Relaxed structures from a DFT study of Ir on W's site at the 1/2⟨111⟩ edge dislocation in W (Im-3m)

They can include metastable forms and reference structures, such as a clean host or a free molecule. Learned potentials proposed many of the starting structures, and made any amorphous part.

The defect in the dipole's cell (IrW608), relaxed in PBEsol with the first 428 atoms held:
609
Lattice="39.8148 0 0 0.4843 31.2347 -2.5757 0 0 7.7272" pbc="T T T"
W 0.711 15.689 -1.291
W 3.355 15.82 -1.294
W 6.01 15.929 -1.294
W 14.012 15.882 -1.284
W 8.679 15.984 -1.291
W 11.351 15.967 -1.287
W 27.293 19.743 -1.307
W 29.903 19.706 -1.28
W 32.508 19.807 -1.268
W 24.691 19.888 -1.308
W 22.074 20.048 -1.298
W 35.114 19.969 -1.275
W 37.748 20.111 -1.284
W 0.592 20.234 -1.29
W 19.429 20.182 -1.291
W 3.272 20.339 -1.292
W 16.762 20.297 -1.286
W 5.967 20.417 -1.292
W 11.377 20.444 -1.288
W 14.076 20.389 -1.286
W 8.672 20.455 -1.29
W 28.317 24.322 -1.302
W 25.301 24.433 -1.316
W 34.634 24.493 -1.264
W 22.467 24.559 -1.307
W 37.432 24.606 -1.277
W 0.388 24.712 -1.285
W 19.688 24.675 -1.297
W 3.152 24.807 -1.289
W 16.925 24.777 -1.291
W 5.909 24.88 -1.291
W 8.663 24.918 -1.29
W 11.415 24.911 -1.289
W 14.168 24.861 -1.289
W 28.538 28.661 -1.29
W 31.413 28.692 -1.287
W 25.661 28.755 -1.287
W 34.294 28.822 -1.287
W 22.781 28.905 -1.29
W 19.92 29.047 -1.291
W 37.164 28.962 -1.287
W 40.011 29.091 -1.287
W 3.028 29.21 -1.289
W 17.08 29.177 -1.29
W 5.849 29.31 -1.29
W 14.257 29.289 -1.29
W 8.653 29.368 -1.291
W 11.45 29.361 -1.29
W 31.744 24.36 -1.244
W 5.374 9.097 -0.057
W 7.901 9.272 -0.063
W 26.541 22.045 -0.076
W 0.574 0.068 -0.001
W 17.627 0.074 -0.002
W 3.426 0.197 -0.001
W 14.772 0.211 -0.003
W 6.273 0.311 -0.003
W 11.928 0.324 0
W 9.102 0.365 -0.002
W 34.573 4.195 0
W 37.372 4.295 -0.003
W 0.37 4.408 -0.006
W 3.21 4.536 -0.01
W 6.105 4.687 -0.01
W 12.079 4.715 -0.001
W 9.093 4.819 0
W 37.193 8.722 -0.002
W 39.901 8.827 -0.008
W 2.76 8.949 -0.023
W 10.375 9.293 0.041
W 37.052 13.234 0.002
W 39.701 13.363 0
W 2.523 13.502 -0.004
W 5.157 13.643 -0.005
W 7.801 13.742 -0.004
W 13.098 13.666 0.002
W 10.452 13.753 0
W 31.679 17.526 0.002
W 34.318 17.644 0.003
W 36.952 17.787 0.001
W 18.472 17.949 0.001
W 39.592 17.923 -0.003
W 2.43 18.047 -0.005
W 5.097 18.148 -0.005
W 15.82 18.071 0.002
W 7.779 18.21 -0.003
W 10.468 18.217 0
W 13.151 18.166 0.002
W 29.042 21.943 -0.008
W 23.981 22.227 -0.038
W 34.084 22.199 0.041
W 36.724 22.337 0.015
W 21.334 22.366 -0.014
W 18.644 22.481 -0.005
W 39.41 22.452 0.003
W 2.308 22.552 -0.002
W 5.031 22.632 -0.004
W 15.933 22.578 -0.001
W 7.758 22.681 -0.003
W 10.486 22.687 -0.001
W 13.212 22.651 0
W 27.516 26.477 0.012
W 30.499 26.459 -0.01
W 24.566 26.638 -0.007
W 33.462 26.607 0.008
W 21.699 26.785 -0.009
W 36.336 26.751 0.008
W 18.875 26.91 -0.005
W 39.164 26.873 0.003
W 2.158 26.983 0
W 16.072 27.02 -0.002
W 4.952 27.076 -0.002
W 7.733 27.134 -0.003
W 10.508 27.145 -0.002
W 13.285 27.104 -0.001
W 33.269 30.965 0
W 36.119 31.087 -0.002
W 38.972 31.217 -0.001
W 12.895 9.13 0.063
W 31.534 22.019 0.076
W 7.845 6.914 1.249
W 33.685 1.962 1.288
W 36.509 2.071 1.286
W 39.346 2.193 1.285
W 2.385 2.325 1.284
W 13.895 2.44 1.286
W 5.261 2.468 1.286
W 8.141 2.579 1.282
W 11.014 2.568 1.288
W 36.365 6.465 1.286
W 39.13 6.564 1.281
W 2.091 6.674 1.271
W 4.908 6.789 1.259
W 11.331 6.902 1.325
W 36.219 10.936 1.29
W 38.894 11.047 1.287
W 1.731 11.175 1.279
W 4.355 11.326 1.27
W 6.958 11.479 1.267
W 9.565 11.543 1.288
W 12.173 11.461 1.306
W 33.473 15.345 1.292
W 36.124 15.464 1.291
W 38.766 15.598 1.287
W 1.592 15.734 1.284
W 14.896 15.844 1.292
W 4.239 15.86 1.281
W 12.24 15.945 1.29
W 6.899 15.955 1.283
W 9.57 15.986 1.287
W 28.16 19.714 1.275
W 30.771 19.728 1.302
W 25.556 19.831 1.266
W 33.374 19.86 1.307
W 22.949 19.998 1.275
W 35.988 20.02 1.298
W 20.313 20.139 1.283
W 38.631 20.154 1.289
W 1.483 20.271 1.284
W 17.653 20.261 1.288
W 4.169 20.369 1.283
W 6.868 20.435 1.285
W 12.278 20.431 1.289
W 14.973 20.361 1.29
W 9.574 20.457 1.287
W 29.625 24.324 1.299
W 26.275 24.381 1.25
W 32.724 24.407 1.321
W 23.402 24.52 1.266
W 35.573 24.531 1.308
W 20.612 24.637 1.277
W 38.357 24.643 1.295
W 1.309 24.746 1.289
W 17.845 24.745 1.283
W 4.072 24.835 1.286
W 15.086 24.836 1.286
W 6.828 24.898 1.285
W 9.58 24.921 1.286
W 12.332 24.899 1.287
W 26.622 28.713 1.289
W 29.496 28.659 1.29
W 32.372 28.73 1.287
W 23.739 28.855 1.287
W 35.253 28.87 1.289
W 20.871 29.001 1.285
W 38.115 29.006 1.289
W 1.141 29.131 1.288
W 18.025 29.135 1.285
W 3.97 29.246 1.286
W 6.786 29.336 1.285
W 12.383 29.343 1.285
W 15.196 29.255 1.286
W 9.586 29.374 1.285
W 3.644 8.994 2.544
W 6.228 9.16 2.504
W 8.746 9.3 2.54
W 27.375 21.99 2.507
W 24.843 22.174 2.525
W 1.525 0.112 2.575
W 4.377 0.238 2.574
W 15.724 0.166 2.573
W 7.218 0.338 2.571
W 12.874 0.291 2.574
W 10.042 0.362 2.574
W 35.505 4.226 2.575
W 38.308 4.331 2.572
W 1.313 4.449 2.568
W 4.167 4.583 2.566
W 7.089 4.737 2.574
W 13.058 4.661 2.581
W 10.076 4.81 2.566
W 38.098 8.755 2.572
W 0.982 8.865 2.564
W 11.222 9.255 2.642
W 35.28 13.158 2.579
W 37.936 13.276 2.577
W 0.766 13.408 2.574
W 3.401 13.55 2.571
W 13.976 13.623 2.578
W 6.037 13.683 2.571
W 11.336 13.732 2.577
W 8.685 13.758 2.573
W 32.56 17.559 2.578
W 35.196 17.692 2.578
W 37.831 17.834 2.575
W 0.66 17.966 2.572
W 16.705 18.033 2.577
W 3.317 18.084 2.57
W 14.043 18.138 2.578
W 5.99 18.174 2.571
W 8.675 18.219 2.573
W 11.364 18.205 2.576
W 29.852 21.943 2.608
W 32.369 22.081 2.645
W 34.953 22.248 2.605
W 22.222 22.323 2.556
W 19.544 22.444 2.569
W 37.614 22.377 2.585
W 0.498 22.487 2.577
W 16.838 22.548 2.574
W 3.215 22.581 2.572
W 14.12 22.63 2.576
W 5.939 22.653 2.572
W 8.667 22.688 2.573
W 11.395 22.68 2.575
W 28.518 26.434 2.583
W 31.505 26.505 2.575
W 25.536 26.583 2.568
W 22.649 26.739 2.566
W 34.427 26.659 2.583
W 37.282 26.793 2.581
W 19.814 26.871 2.57
W 40.102 26.911 2.577
W 3.09 27.016 2.574
W 17.005 26.986 2.572
W 5.88 27.1 2.573
W 8.658 27.144 2.573
W 11.433 27.137 2.574
W 14.212 27.08 2.574
W 31.377 30.904 2.578
W 34.218 31.004 2.575
W 37.07 31.13 2.574
W 3.022 6.712 3.841
W 5.87 6.835 3.829
W 5.223 11.382 3.842
W 7.826 11.514 3.846
W 26.424 19.783 3.842
W 23.821 19.945 3.847
W 27.263 24.342 3.824
W 24.346 24.479 3.839
W 21.538 24.598 3.849
W 34.625 1.996 3.863
W 37.454 2.111 3.861
W 0.48 2.236 3.86
W 3.342 2.372 3.86
W 14.856 2.39 3.862
W 6.223 2.512 3.862
W 11.973 2.532 3.86
W 9.099 2.584 3.859
W 37.286 6.497 3.86
W 0.238 6.599 3.854
W 8.96 6.919 3.85
W 12.319 6.864 3.899
W 37.113 10.971 3.865
W 39.78 11.088 3.86
W 2.609 11.222 3.852
W 13.041 11.413 3.883
W 10.437 11.53 3.874
W 34.358 15.382 3.868
W 37.005 15.508 3.865
W 39.646 15.643 3.862
W 2.473 15.778 3.858
W 15.778 15.802 3.867
W 5.124 15.897 3.857
W 13.127 15.916 3.867
W 7.788 15.974 3.86
W 10.46 15.981 3.864
W 29.031 19.7 3.86
W 31.639 19.763 3.882
W 34.242 19.916 3.879
W 21.195 20.095 3.856
W 36.866 20.067 3.87
W 18.542 20.222 3.863
W 39.518 20.195 3.863
W 2.377 20.306 3.859
W 15.868 20.331 3.865
W 5.068 20.395 3.859
W 7.77 20.447 3.861
W 13.178 20.412 3.865
W 10.476 20.453 3.863
W 30.748 24.329 3.899
W 33.686 24.453 3.89
W 36.505 24.568 3.879
W 18.767 24.71 3.857
W 39.28 24.678 3.868
W 2.231 24.778 3.863
W 16.005 24.808 3.861
W 4.99 24.859 3.861
W 7.746 24.911 3.861
W 10.498 24.919 3.862
W 13.25 24.882 3.862
W 27.58 28.676 3.862
W 30.454 28.664 3.868
W 24.7 28.804 3.863
W 33.333 28.774 3.864
W 36.209 28.917 3.865
W 21.824 28.954 3.861
W 39.063 29.049 3.864
W 18.971 29.092 3.86
W 2.086 29.171 3.863
W 16.137 29.217 3.861
W 4.91 29.28 3.861
W 13.319 29.319 3.861
W 7.72 29.356 3.861
W 10.518 29.371 3.861
W 16.676 0.12 5.149
W 5.325 0.277 5.149
W 13.822 0.253 5.149
W 8.161 0.356 5.148
W 36.438 4.259 5.149
W 39.246 4.369 5.146
W 2.259 4.491 5.142
W 5.133 4.634 5.141
W 11.078 4.768 5.137
W 39.001 8.79 5.146
W 1.873 8.905 5.135
W 4.513 9.043 5.108
W 7.064 9.223 5.073
W 1.645 13.455 5.149
W 4.278 13.598 5.146
W 6.918 13.717 5.147
W 38.711 17.879 5.149
W 1.544 18.008 5.147
W 4.206 18.118 5.146
W 6.884 18.195 5.147
W 28.222 21.951 5.107
W 25.703 22.115 5.086
W 23.107 22.277 5.124
W 20.442 22.406 5.141
W 17.742 22.515 5.148
W 4.122 22.608 5.147
W 6.848 22.669 5.148
W 29.501 26.424 5.149
W 23.604 26.691 5.143
W 20.755 26.829 5.144
W 17.939 26.949 5.147
W 6.806 27.119 5.148
W 9.583 27.148 5.149
W 15.141 27.052 5.149
W 39.438 0.025 5.15
W 2.475 0.155 5.151
W 10.984 0.347 5.151
W 14.028 4.606 5.156
W 8.095 4.783 5.159
W 36.287 8.69 5.151
W 12.057 9.2 5.225
W 9.556 9.3 5.156
W 36.167 13.195 5.154
W 38.819 13.319 5.152
W 12.218 13.703 5.154
W 9.568 13.762 5.15
W 33.439 17.599 5.154
W 36.074 17.739 5.153
W 17.589 17.992 5.153
W 14.932 18.106 5.154
W 9.572 18.221 5.15
W 12.259 18.189 5.153
W 30.696 21.97 5.212
W 33.223 22.145 5.207
W 35.836 22.293 5.172
W 38.511 22.415 5.157
W 1.403 22.52 5.151
W 15.027 22.606 5.151
W 9.577 22.69 5.15
W 12.304 22.668 5.151
W 26.515 26.529 5.15
W 32.489 26.555 5.159
W 35.384 26.706 5.16
W 38.225 26.834 5.155
W 1.223 26.947 5.152
W 4.022 27.047 5.15
W 12.358 27.123 5.15
W 32.322 30.931 5.152
W 35.168 31.045 5.15
W 38.021 31.173 5.15
W 35.567 2.032 6.438
W 38.399 2.151 6.436
W 1.431 2.28 6.436
W 4.301 2.42 6.437
W 12.933 2.49 6.436
W 7.182 2.55 6.436
W 10.057 2.582 6.439
W 35.444 6.435 6.438
W 38.208 6.53 6.435
W 1.163 6.636 6.426
W 3.961 6.749 6.413
W 6.849 6.882 6.393
W 35.324 10.903 6.442
W 38.005 11.008 6.439
W 0.849 11.131 6.433
W 3.483 11.273 6.424
W 6.089 11.435 6.417
W 8.694 11.537 6.429
W 35.241 15.422 6.443
W 37.886 15.553 6.44
W 13.293 6.811 6.466
W 10.273 6.922 6.451
W 11.304 11.501 6.455
W 19.299 15.621 -1.287
W 16.66 15.758 -1.285
W 26.24 4.114 -0.004
W 29.012 4.096 0.001
W 31.789 4.123 0.002
W 23.455 4.193 0
W 20.665 4.303 0.007
W 17.842 4.416 0.004
W 14.992 4.553 0.005
W 23.56 8.639 -0.029
W 26.273 8.575 0.043
W 29.016 8.552 0.003
W 31.748 8.574 0.004
W 34.472 8.634 0.003
W 20.864 8.727 -0.01
W 18.158 8.838 0.006
W 15.49 8.967 0.025
W 29.023 13.02 0
W 31.712 13.047 0.003
W 23.665 13.134 -0.004
W 26.339 13.06 -0.008
W 34.39 13.124 0.003
W 21.012 13.243 0.002
W 18.366 13.383 -0.003
W 15.732 13.527 0.002
W 26.379 17.54 -0.005
W 29.028 17.479 -0.001
W 23.743 17.666 -0.005
W 21.111 17.812 -0.002
W 27.61 30.897 -0.001
W 30.435 30.886 0.002
W 24.773 30.99 0.001
W 21.92 31.124 0
W 25.276 1.926 1.289
W 28.078 1.872 1.289
W 30.874 1.888 1.288
W 22.459 2.027 1.289
W 19.625 2.154 1.288
W 16.771 2.291 1.288
W 25.353 6.339 1.275
W 28.096 6.325 1.292
W 30.848 6.333 1.29
W 33.606 6.383 1.289
W 19.832 6.535 1.291
W 22.616 6.462 1.302
W 17.058 6.645 1.298
W 14.25 6.765 1.309
W 28.116 10.787 1.29
W 30.824 10.795 1.29
W 33.529 10.847 1.292
W 22.746 10.885 1.295
W 25.426 10.851 1.272
W 20.057 11.021 1.286
W 17.403 11.15 1.291
W 14.777 11.299 1.301
W 25.469 15.326 1.283
W 28.135 15.261 1.286
W 30.807 15.268 1.289
W 22.818 15.441 1.283
W 20.178 15.574 1.285
W 17.54 15.713 1.29
W 18.579 0.028 2.574
W 27.161 4.108 2.576
W 29.936 4.1 2.577
W 32.714 4.143 2.577
W 24.384 4.166 2.576
W 21.593 4.26 2.576
W 18.784 4.375 2.579
W 15.947 4.505 2.582
Ir 24.479 8.613 2.579
W 27.228 8.558 2.579
W 29.935 8.555 2.582
W 32.654 8.59 2.579
W 21.734 8.694 2.571
W 35.38 8.661 2.577
W 19.046 8.8 2.575
W 16.377 8.921 2.592
W 13.754 9.07 2.624
W 27.23 13.035 2.574
W 29.919 13.022 2.577
W 24.552 13.102 2.571
W 32.605 13.067 2.578
W 21.892 13.209 2.571
W 19.245 13.338 2.574
W 16.609 13.478 2.576
W 27.26 17.51 2.572
W 29.912 17.484 2.576
W 24.62 17.62 2.571
W 21.989 17.764 2.573
W 19.353 17.904 2.576
W 28.553 30.881 2.576
W 25.72 30.954 2.576
W 22.87 31.077 2.577
W 20.016 31.217 2.575
W 26.296 10.783 3.848
W 26.212 1.901 3.864
W 29.009 1.871 3.866
W 31.809 1.907 3.864
W 23.4 1.99 3.864
W 20.57 2.11 3.864
W 17.726 2.244 3.865
W 29.013 6.323 3.865
W 31.768 6.344 3.867
W 23.503 6.384 3.879
W 26.241 6.37 3.852
W 34.522 6.407 3.864
W 20.754 6.501 3.862
W 17.987 6.608 3.871
W 15.192 6.724 3.883
W 29.019 10.784 3.864
W 31.727 10.809 3.867
W 23.614 10.903 3.871
W 34.425 10.874 3.867
W 20.946 10.982 3.858
W 18.285 11.104 3.865
W 15.648 11.246 3.874
W 26.356 15.297 3.859
W 29.025 15.254 3.863
W 31.697 15.287 3.866
W 23.701 15.398 3.858
W 21.057 15.531 3.86
W 18.419 15.667 3.864
W 28.08 4.107 5.147
W 22.683 8.665 5.108
W 28.12 13.016 5.144
W 25.443 13.074 5.147
W 20.125 13.293 5.148
W 28.144 17.489 5.149
W 25.499 17.576 5.147
W 22.865 17.717 5.148
W 26.668 30.919 5.149
W 25.312 4.141 5.151
W 30.861 4.109 5.154
W 22.521 4.219 5.157
W 33.643 4.166 5.152
W 19.722 4.335 5.154
W 16.896 4.459 5.157
W 25.394 8.591 5.18
W 28.1 8.554 5.163
W 30.835 8.562 5.155
W 33.565 8.61 5.155
W 19.956 8.762 5.152
W 17.263 8.878 5.161
W 14.618 9.017 5.187
W 30.815 13.031 5.154
W 33.498 13.094 5.155
W 22.774 13.18 5.152
W 17.486 13.431 5.151
W 14.855 13.576 5.154
W 30.795 17.499 5.153
W 20.233 17.858 5.151
W 29.493 30.878 5.152
W 23.823 31.034 5.152
W 20.968 31.17 5.152
W 27.145 1.884 6.44
W 29.941 1.876 6.439
W 32.746 1.932 6.44
W 24.339 1.955 6.439
W 21.515 2.068 6.44
W 18.677 2.199 6.442
W 15.815 2.34 6.438
W 27.18 6.333 6.441
W 29.931 6.325 6.442
W 24.429 6.385 6.441
W 32.685 6.363 6.442
W 21.673 6.468 6.441
W 18.91 6.57 6.444
W 27.217 10.796 6.439
W 29.921 10.786 6.442
W 32.627 10.825 6.443
W 21.836 10.945 6.435
W 24.52 10.85 6.435
W 19.17 11.06 6.438
W 16.525 11.195 6.446
W 27.245 15.274 6.436
W 29.915 15.256 6.439
W 32.585 15.313 6.443
W 24.584 15.363 6.434
W 21.937 15.483 6.435
W 16.13 6.686 6.455
W 13.907 11.357 6.457
